diamond-cubic Ge [Fd-3m], Ga on Ge's site next to interstitial O, at the measured lattice, charge -1 by r²SCAN (remark: such values missed their lab check; one k-point can split like atoms by about 0.3 eV) => Ge 2p binding energy shift relative to defect-free bulk in the initial-state approximation (single atom 4.6 Å from the defect centre) -0.35 eV, initial-state Ge 2p core-level binding-energy shift relative to the perfect crystal, averaged over 2 atoms 4.7 Å from the defect center -0.13 eV, initial-state Ge 2p core-level binding-energy shift relative to the perfect crystal, averaged over 2 atoms 5.2 Å from the defect center -0.10 eV
zinc blende Si0.5Ge0.5, oxygen–gallium defect pair (O_i–Ga_Si), an ordered alloy, charge -1 by r²SCAN (remark: such values missed their lab check; one k-point can split like atoms by about 0.3 eV) => Ge 2p binding energy shift relative to defect-free bulk in the initial-state approximation (single atom 4.6 Å from the defect centre) -0.46 eV, initial-state Ge 2p core-level binding-energy shift relative to the perfect crystal, averaged over 2 atoms 4.7 Å from the defect center -0.15 eV, initial-state Si 2p core-level binding-energy shift relative to the perfect crystal, averaged over 2 atoms 5.2 Å from the defect center -0.14 eV